Calculated properties

Within DFT-r2SCAN, the (010) surface of V2IrTe6 (space group C2/m) (4.0 Å film) is found to have a work function Φ of 5.12 eV.